First-principles data

Si₂Ge-back-bonded Ge dangling bond near the interface of SiO2 with strain-free Si0.25Ge0.75(001), 0.9 Å into the Si0.25Ge0.75 from interface 1, total charge 0, reaction: Ge• + H2O → Ge-OH + H / r2SCAN + harmonic transition-state theory (remark: one path at one site in one model; the released atom ends up bonded, not free; the products have a lower arrangement; only H's modes are counted; no tunnelling; not checked against measurements) / kinetic isotope effect on the reverse rate, hydrogen over deuterium (at 125 °C): 2.2 / kinetic isotope effect on the reverse rate, hydrogen over deuterium (at 400 °C): 1.7
SiO2/Si0.5Ge0.5(001) interface with the Si0.5Ge0.5 strained to Si, Si dangling bond (backed by two Si and one Ge, a centre of the Pb family) near the interface, 0.9 Å into the Si0.5Ge0.5 from interface 1, total charge 0, reaction: Si-H + H′2 → Si-H′ + HH′ / r2SCAN + harmonic transition-state theory (remark: one path at one site in one model; the products have a lower arrangement; only H's modes are counted; no tunnelling; the same calculation in HSE06 missed its lab check) / kinetic isotope effect on the reverse rate, hydrogen over deuterium (at 125 °C): 2.5 / kinetic isotope effect on the reverse rate, hydrogen over deuterium (at 400 °C): 2.2